Computed values

tetragonal ordered K2.5Na0.5AuO (I4/mmm) was studied in GGA-PBEsol, where its theoretical density equals 4.048 g cm⁻³, its mean nearest-neighbour distance equals 2.694 angstrom, its lattice parameter a equals 7.401 angstrom, its lattice parameter c equals 9.652 angstrom, its average bond length from K to its 2 closest atoms equals 2.611 angstrom and its average bond length from Na to its 2 closest atoms equals 2.256 angstrom.
Within WC, a (001)-oriented slab of tellurium (around 10 Å in thickness) (remark: doubtful) is found to have a DOS within ~0.2 eV of E_F of 0.663 states/eV per atom.
Within WC, orthorhombic Si3Ge2C3 (Fmm2) is found to have a volume of 13.2 Å3/atom.
Within GGA-PBE, In substituting for Mn in a sheet of MnNiCl4 (16.7% In) is found to have a total spin moment per cell of 36 μB and a highest spin moment of any atom of 4.614 μB.
Within SCAN, the Pb(Ga) defect in trigonal InGaAlN3 (P3m1) (1/4 substitution) (remark: doubtful) is found to have a total spin moment per cell of 0.125 μB and a highest spin moment of any atom of 0.021 μB.
rhombohedral Mo3CP2 (10-10) (R32) (film 9.4 angstroms in thickness) was studied in GGA-PBEsol, where its surface energy equals 2.53 J m-2.
Within MACE-MPA-0 (machine-learned potential), Cs2TlFeF6 (Fm-3m) is found to have a volume of 20.7 Å3/atom.
Within LDA, a sheet of Si5C3 is found to have a VBM depth below vacuum of 5.04 eV.
Within GGA-PBEsol, cubic sodium tetraselenoantimonate (001) (film 11.1 angstroms in thickness) is found to have a mean nearest-neighbour distance of 2.692 angstrom, a vertical distance between the film's topmost and bottommost nuclei of 10.35 angstrom and a shortest interatomic contact of 2.482 angstrom.
Within GGA-PBEsol, orthorhombic PtNiGeSi (010) (Pmc2_1) (film 5.9 angstroms in thickness) is found to have a surface energy of 2.04 J m-2.
The Vac(Zr)^{0} defect in C15 ZrV2 (Fd-3m) (Zr-rich limit, 24-atom supercell) was studied in PET-OMAD-S (machine-learned potential), where its defect formation energy equals 3.39 eV.
Within r²SCAN, hexagonal NbMoTe4 (P-6m2) is found to have a DOS within ~0.4 eV of E_F of 0.434 states/eV per atom.